Q: What does r2SCAN give for Re2Rb5N6 (C2/c, no. 15)?
A: The minimum rhenium–nitrogen bond distance d_min is 1.77 Å and the minimum rubidium–nitrogen bond distance d_min is 2.86 Å.

Task: estimate the r2SCAN with HSE06 band edges result for the As_Te defect in Ba3Te2O9 (P63/mmc, no. 194) (defect formation energy minimized over growth conditions) (remark: further charges may be stable).
Answer: energy of formation for net charge 0 with the electron chemical potential at the VBM 2.56 eV and energy of formation for net charge -1 with the electron chemical potential at the VBM 4.08 eV

Task: estimate the r2SCAN + SOC result for Pd6NiHf (P4/mmm, no. 123).
Answer: magnetic anisotropy constant K -0.11 MJ/m³ and magnetic anisotropy energy (MAE) -0.084 meV per magnetic atom

Task: estimate the r2SCAN result for NbLi2O3 (P-1, no. 2).
Answer: single-crystal elastic constant C11 266 GPa, single-crystal elastic constant C12 93.7 GPa, single-crystal elastic constant C13 82.7 GPa, single-crystal elastic constant C22 302 GPa, single-crystal elastic constant C23 65.7 GPa and single-crystal elastic constant C33 238 GPa

Q: What does r2SCAN + SOC give for HfTi2Fe3 (P4/mmm)?
A: The magnetic anisotropy constant K is 0.018 MJ/m³ and the magnetic anisotropy energy (MAE) is 0.0094 meV per magnetic atom.

Q: What does r2SCAN + SOC give for Pt6Ni5Cr (Immm, no. 71)?
A: The magnetic anisotropy energy (MAE) is 0.14 meV per magnetic atom.

Q: What does r2SCAN+rVV10 give for 6H SiC(0001)B on top of MgPSe3(0001)?
A: The ideal work of separation (W_sep) is 0.43 J m-2, the smallest cross-interface atomic separation is 2.54 Å and the interfacial dipole shift is 0.81 eV.

Q: What does r2SCAN give for Au5Ir2Ba12 (C2/m, no. 12)?
A: The Ir-site Vzz is 5.78 ×10²¹ V/m², the asymmetry parameter η of the Ir EFG tensor is 0.84, the absolute value of the nuclear quadrupole coupling constant of iridium is 114 MHz and the highest zero-field quadrupole resonance frequency of the Ir nuclei is 63.4 MHz.

Task: estimate the r2SCAN + SOC result for electron carriers in disodium diselenide (Na2Se2) (P63/mmc, no. 194) (remark: The undoped crystal's own electrons and holes change the coefficient by 10 μV/K or more up to 10¹⁸ per cm³ at 900 K, and the second set's often at heavier doping and lower temperature too. Those values hang on the gap, and on giving electrons and holes the same relaxation time. r2SCAN usually makes a gap too narrow. HSE06 gives these bands a gap of 1.27 eV).
Answer: maximum S²σ/τ at 900 K for abs(S) ≥ 100 μV/K 13 ×10¹⁰ W/(m K² s)

Q: What does r2SCAN with HSE06 band edges give for the V_O defect in baddeleyite-type niobium(V) oxynitride (P21/c, no. 14) (chemical potential limit: equilibrium with host decomposition phases) (remark: further charges may be stable)?
A: The defect formation enthalpy with the Fermi energy at midgap is 0.03 eV.

Q: What does r2SCAN give for the 197Au Mössbauer parameters of AuRh5Hf2 (Pbam, no. 55)?
A: The QS(Au) is -0.84 mm/s, the Au-site Vzz is -7.94 ×10²¹ V/m² and the asymmetry parameter η of the Au EFG tensor is 0.03.

Q: What does r2SCAN give for GaCoFeHf (F-43m, no. 216)?
A: The Fermi-level density of states g(EF) in the presence of SOC is 0.47 per eV per atom.